Computed values

rev-vdW-DF2 run on bare silicon (001) surface with a 2×1 reconstruction, band of the rock of AsH2 bonded to Si (one mode per cell) at the reacting site after the step AsH3(g) → AsH2* + H* (at neighbouring atoms of two dimers in one row (bare Si and bare Ge)), cell area 2.4 nm² (remark: the product may have lower forms) finished: harmonic normal-mode frequency = 604 cm-1
HSE06 at r²SCAN's lattice run on periclase (MgO), substitutional boron impurity at the magnesium site complexed with a substitutional boron impurity at the magnesium site (BMg–BMg), charge 0, C2 symmetry, local vibrational mode: the 3rd highest of 6, shared by the defect's B and B (remark: its lab check passed, but had no case like this; the structure may be metastable in r2SCAN) finished: mode frequency (harmonic) = 846 cm-1
PBEsol at r²SCAN's lattice run on monoclinic HfO2 [P21/c], Sc on Hf's site next to interstitial H, charge 0, C1 symmetry, local vibrational mode: the 2nd highest of 3, a bend or wag of H across its bond to O finished: mode frequency (harmonic) = 988 cm-1
PBEsol run on hydroxylated wurtzite ZnO(0001), with 5.6 bridging OH per nm², band of the O-H stretch of OH bonded to three Zn (2 modes per cell) at the reacting site before the step O-H* + SiMe3(NMe2) → O-SiMe3* + HNMe2, 1.1 nm² cell (remark: such values missed their lab check in r2SCAN+rVV10; the slab has an unscreened polarization field) finished: intensity-weighted average harmonic wavenumber = 3703 cm-1
rev-vdW-DF2 run on Ge(100)-(2×1) with the dangling bond of each dimer atom saturated by H, band of the antisymmetric deformation of CH3 bonded to N (4 modes per cell) at the reacting site after the step Ge-H* + SiMe3(NMe2) → Ge-NMe2* + SiHMe3, cell area 1.3 nm² (remark: the product may have lower forms) finished: intensity-weighted average harmonic wavenumber = 1429 cm-1
r²SCAN+rVV10 run on SiO2(101) (α-cristobalite, 4.9 single silanols/nm²), band of the antisymmetric deformation of CH3 bonded to N (8 modes per cell) at the reacting site before the step O-Hf(C5H5)(NMe2)2* → O-HfH(C5H5)(NMe2)* + MeN=CH2 (earlier: HfCp(NMe2)3 binds at O-H and loses NMe2 as HNMe2), cell area 1.6 nm² (remark: such values missed their lab check in r2SCAN+rVV10) finished: intensity-weighted average harmonic wavenumber = 1482 cm-1, ν̃_harm with H replaced by ²H = 1064 cm-1
rev-vdW-DF2 run on a-Si2N2O surface model with a mixed termination of NH2 at 1.7/nm², OH at 3.4/nm² and NH at 3.4/nm², band of the scissor of NH2 bonded to Si (2 modes per cell), cell area 1.2 nm² (remark: such values missed their lab check in r2SCAN+rVV10; one small patch, and a learned potential made the glass) finished: intensity-weighted average harmonic wavenumber = 1535 cm-1
HSE06 at r²SCAN's lattice run on 4H-SiC [P63mc], Cl on C's site next to P on C's site, 4H polytype, charge -1, C1 symmetry, local vibrational mode: the 2nd highest of 2, in a phonon gap (remark: its lab check passed, but had no case like this) finished: mode frequency (harmonic) = 648 cm-1
PBEsol run on β-Si3N4(0001) functionalized with NH2 at 6.0/nm² and NH at 6.0/nm², band of the bend of NH bonded to two Si (the 2nd highest in wavenumber of 4 such; one mode per cell) at the reacting site after the step N-HfCl3* + NH3 → N-HfCl2(NH2)* + HCl (earlier: HfCl4 binds at N-H and loses Cl as HCl), cell area 1.5 nm² (remark: such values missed their lab check in r2SCAN+rVV10; the product may have lower forms) finished: harmonic normal-mode frequency = 1106 cm-1
HSE06 at r²SCAN's lattice run on rutile SnO2 [P42/mnm], vacancy of O next to interstitial H, charge +1, C2v symmetry, local vibrational mode: the 2nd highest of 3 (remark: the H fills the vacancy) finished: mode frequency (harmonic) = 870 cm-1
ωB97X-D3(BJ) run on gaseous ReI3⁺, quartet, cation of: rhenium triiodide finished: ω_1 (harmonic, 6 modes in ascending order) = 33 cm-1, ω_2 (harmonic, 6 modes in ascending order) = 55 cm-1, ω_3 (harmonic, 6 modes in ascending order) = 55 cm-1, ω_4 (harmonic, 6 modes in ascending order) = 214 cm-1, ω_5 (harmonic, 6 modes in ascending order) = 292 cm-1, ω_6 (harmonic, 6 modes in ascending order) = 292 cm-1
r2SCAN run on beta-Ga2O3, substitutional germanium impurity at the gallium site complexed with interstitial hydrogen (Ge_Ga–H_i), charge 0, at a 4-fold site of Ga, C1 symmetry, local vibrational mode: the 3rd highest of 3, a bend or wag of H across its bonds to Ge and Ga finished: mode frequency (harmonic) = 1123 cm-1